DFT results

compound & space group & system & method & remark & result \\
\hline
CuAu-I ordered InGaAs$_{2}$ & P-4m2, #115 & Be$_\text{Ga}$–Te$_\text{As}$ center, In and Ga in alternate (001) planes (the real alloy is mostly random), charge 0, Cs symmetry, atom: the defect's Be, with 3 As and 1 Te as neighbours & r2SCAN meta-GGA & - & on-site force constant along the stiffest axis (all other atoms fixed) 6.73 eV/Å²; middle eigenvalue of the on-site force-constant matrix with all other atoms held fixed 6.57 eV/Å²; minimum principal value of the onsite force-constant tensor Φ$_{ii}$ (all other atoms clamped) 4.03 eV/Å² \\
mixed Br/F-terminated Si(100)-(2×1), made from the one-Br-per-dimer-atom surface by replacing 0.8 Br per nm² with F & - & simulation cell with a 1.18 nm² cross-section parallel to the surface & HSE06//r²SCAN+rVV10 & r2SCAN+rVV10 missed its lab check on level shifts & modification-induced vacuum level shift, measured against the potential deep inside the slab 0.07 eV \\
cyclo-C(CH$_{3}$)(NCH$_{3}$)N(CH$_{3}$)Si adsorbed on Ni(111) & - & - & rev-vdW-DF2 & this method missed its lab check; a bond is so stretched that an adsorbate may be little more than its pieces; some starts fell apart, so it may be short-lived & formation energy (gas-phase reference states: CH$_{4}$, NH$_{3}$, SiH$_{4}$, H$_{2}$) 2.74 eV \\
Si dangling bond with two Si and one O back bonds near the Si(001)/HfO$_{2}$ interface & - & 0.4 Å into the Si from interface 1, the upper (001) face of Si against HfO2, total charge 0, reaction: Si• + HCl → Si-Cl + H & LC-ωPBE & one path at one site in one model; the released atom ends up bonded, not free; an end point may not be fully relaxed; more than one step, with one saddle converged; r2SCAN's zero-point terms may not suit the hybrids; not checked against measurements & transition-state energy relative to the isolated neutral dangling bond and gas-phase HCl 1.52 eV \\
InGaZnO$_{4}$ in a low-density amorphous state at 4.75 g/cm³ & - & O atom (bonded to 3 In and 1 Ga; 3.66 Å from the defect) at two interstitial H from a split H2 (charge 0; as one H on metal and a hydroxyl; the metals nearest to either H are Zn at 1.9 Å, In at 1.9 Å, Ga at 2.4 Å, In at 2.5 Å and Zn at 3.2 Å) & HSE06 on r²SCAN geometries & such values missed their lab check; a learned potential made the glass & nuclear quadrupole coupling constant C_Q of ¹⁷O -2.77 MHz \\
H interstitial near where SiO$_{2}$ meets the (1-100) face of GaN & - & amorphous SiO$_{2}$ layer, 0.1 Å away from interface 1, bonded to 1 nitrogen atom(s) when the charge is +1 and 1 when it is -1 & HISS & one site in one model; the H stays a proton, with its electrons on the stack's own atoms; the same calculation in HSE06 missed its lab check & defect transition level (0/-1) above E$_{V}$ of GaN 3.49 eV \\
SiH$_{4}$* + Cl* → SiH$_{3}$* + HCl* step on the (111) surface of NiSi, Ni/Si-terminated and precovered with 6.9 Cl per nm² & - & 1.16 nm² of surface per periodic cell & harmonic transition-state theory on optB88-vdW//rev-vdW-DF2 & the same calculation in rev-vdW-DF2 missed its lab check on clean surfaces' barriers; the layer rearranges into a higher form than its reference, and a lower one may exist; the surface itself rearranges; DFT didn't follow the whole path & log10 of the forward rate constant in site⁻¹ s⁻¹ at 200 °C and unit coverages -5.0; log10 of the forward rate constant in site⁻¹ s⁻¹ at 300 °C and unit coverages -2.1; log10 of the forward rate constant in site⁻¹ s⁻¹ at 400 °C and unit coverages 0.1 \\
EtOH adsorbed on GaN(10-10), with one F on each top Ga and one H on each top N & - & coverage 1.01 per nm², intact & r²SCAN+rVV10 & - & shortest N-H···O hydrogen bond length, from surface H to acceptor O 2.03 Å; largest Δr(C–O) upon adsorption 0.015 Å \\
W/o-Hf$_{0.5}$Zr$_{0.5}$O$_{2}$/W stack in short circuit ((001)-oriented Pca2_1 film, (110)-oriented metal) & - & N = 8 cation planes, ordered alloy, bcc W strained to the film, abrupt monodomain model, polarization counted from cubic fluorite, pointing away from the bottom interface, one added H between cation planes 5 and 6 counted up from the bottom, one per 79 Å², neutral supercell & PBEsol with a finer k-mesh on r²SCAN+rVV10 geometries & not checked against measurements & ΔE$_{f}$(added H), H$_{2}$ reference at 0 K, uncorrected 0.79 eV \\
interstitial O near the interface of amorphous HfO2 on monolayer MoS2 & - & 0.1 Å into the monolayer MoS2 from interface 1, bonded to 1 S at charge 0, bonded to 1 H + 1 Hf at charge -2 & HISS & one site in one model; the defect moves or rebonds away from this site; the same calculation in HSE06 missed its lab check & thermodynamic charge transition level ε(0/-2) relative to the valence band maximum of monolayer MoS$_{2}$ 1.71 eV \\
bare C-type (bixbyite) In$_{2}$O$_{3}$(111) & - & band of the antisymmetric Mo-O stretch of O bonded to In and Mo (2 modes per cell) at the reacting site after the step MoO2Cl2 → MoO2Cl* + Cl*, cell covering 1.8 square nanometres & DFT (PBEsol) & such values missed their lab check in r2SCAN+rVV10; other bonds also changed, which the equation doesn't show; the product may have lower forms & intensity-weighted harmonic frequency ΣI_iω_i/ΣI_i 867 cm⁻¹ \\
interstitial O near the interface of SiO2 on Si(001) under 1.5% biaxial tension & - & 5.1 Å into the amorphous SiO2 from interface 2, bonded to 1 O + 1 Si at charge 0, bonded to 2 Si at charge -2, Fermi level at the VBM of Si, against O2 molecules & r2SCAN meta-GGA & one site in one model; the defect moves or rebonds away from this site; its depth differs with its charge; not checked against measurements & formation energy, charge state -1 1.07 eV \\
tetragonal SrTiO$_{3}$ & I4/mcm, #140 & vanadium-on-titanium substitution, charge 0, spin 1/2, about C1 symmetry, nucleus: O with 1 Ti at 1.89 Å, 1 V at 1.99 Å and 2 Sr at 2.68 to 2.74 Å, 1.99 Å from the atom with the most spin, mean of 2 alike & HSE06 hybrid DFT & some of the distortion may be the host's own & isotropic part of the ¹⁷O hyperfine tensor 2.88 MHz; anisotropic ¹⁷O hyperfine coupling constant b (A∥ = a + 2b) -2.94 MHz; ¹⁷O quadrupole coupling constant -1.93 MHz; EFG asymmetry parameter η 0.23; ∫(ρ↑ − ρ↓) dV over the atom's Voronoi cell 0.016 electrons; net p-electron spin within the atom's projector augmented-wave sphere 0.003 electrons \\
amorphous ternary oxide containing gallium and zinc in a mole ratio of 1 to 5 & - & O atom (bonded to 1 Ga and 3 Zn; 3.23 Å from the defect) at an O vacancy holding two H (charge 0; as two H on metals; the missing O was bonded to 1 Ga and 3 Zn; nearest metals Ga at 1.6 Å, Zn at 2.1 Å, Zn at 2.2 Å, Zn at 3.0 Å and Zn at 3.5 Å) & LAK on r²SCAN geometries & such values missed their lab check; a learned potential made the glass; includes a lasting rearrangement of the glass & nuclear quadrupole coupling constant C_Q of ¹⁷O 1.44 MHz \\
AlN (0001) bearing three F atoms for each four Al atoms of the top layer & - & recoil ejection of AlF from the surface, kick away from the surface along its normal, on AlF as a whole incl. bridging ligands, 3 Al-N, 1 Al-F and 1 F-Al anchoring bonds, Al 1.69 Å below the topmost atom, 1.00 nm² cell, 0 K & r2SCAN meta-GGA & not checked against measurements & energy cost of removing a neutral AlF group with both fragment and surface held rigid 11.84 eV \\
free-standing HfO$_{2}$ slab (parent phase: antipolar orthorhombic Pbca, orientation: (001), cation layers: 6) & - & 10.0 x 5.2 x 5.0 Å reference cell for hkl, uncovered surfaces & one-shot HSE06 on r²SCAN+rVV10 orbitals and geometries & not checked against measurements; it may have no barrier to the lower form; only metastable & specific surface energy (mean of both faces) 1.75 J/m2; energy measured from that of the bulk P21/c monoclinic structure 531.5 meV per cation \\